Simulation summary

* trigonal PbSn₂Te₃ (P3̄m1, no. 164): PET-OMAD-S (machine-learned potential) volume 31.8 Å3/atom
* BaZn2AlSn (Fmm2): DFT (r2SCAN) c-axis lattice parameter 11.17 Å, crystallographic density Dx 5.698 g/cm³, avg. NN distance rNN 2.844 Å, mean separation ⟨d⟩ between aluminum and its 5 closest neighbors 2.672 Å
* Ta2W2Mo (I4mm), +3% uniaxial strain along [100], other dimensions held: hybrid DFT (HSE06) average DOS within approximately ±0.2 eV of the Fermi level 0.465 states/eV per atom, strain energy Es 19.64 meV per atom, σ (uniaxial, tension positive) 11.96 GPa
* monoclinic Cs₂CaCd₂S₄ (C2/m, no. 12), -2.4% [100] uniaxial strain: DFT (r2SCAN) lowest Γ-point phonon frequency excluding acoustic modes (imaginary reported as negative) 41.38 cm-1, ε∞ (isotropic average) 4.294, orientationally averaged refractive index in the long-wavelength limit 2.072